Simulation summary

Compound	Symmetry	Case	Theory	Remark	Result
ScTi2VO6	R3	R3 order with 88% unlike pairs	PET-OMat-S (machine-learned potential)	-	compression modulus 176 GPa
MgCu2WN4	No. 121	-	PET-MAD-S 1.6 (machine-learned potential)	-	volume per atom 11.8 A^3/atom
LiPbCoH6	No. 156	-	PBEsol	-	m_e* 1.11 m_0
MgCdSc3Ag	No. 139	under biaxial strain of +2% in the (110) plane	LDA	-	DOS within ~0.4 eV of E_F 1.103 states/eV per atom
Cu2ZnSnS4	P-42m	-	r²SCAN	-	calculated band-gap energy 0.22 eV
Zr2TiPtSe8	No. 10	under 1 GPa	r²SCAN+D3(BJ)	-	DOS within ~0.4 eV of E_F 0.172 states/eV per atom
NiCu5	No. 164	-	r²SCAN	-	DOS within ~0.2 eV of E_F 0.400 states/eV per atom; spin polarization near E_F -17.80 %; maximum local spin moment 0.378 Bohr magnetons
TiSn2Se6	R-3	-	r²SCAN+rVV10	doubtful: it includes the strain energy of another functional's geometry	heat of formation -0.67 eV/atom
KRhS2	No. 160	-	r²SCAN	-	calculated band-gap energy 1.31 eV
GdOH	No. 166	-	GAM	-	volume per atom 14.0 A^3/atom
VTaSiC3	No. 156	-	mBEEF	-	calculated band-gap energy 0.00 eV
ScPtAuAl	No. 216	-	MACE-MPA-0 (machine-learned potential)	-	lowest Γ-point phonon frequency excluding acoustic modes (imaginary reported as negative) 56.10 cm-1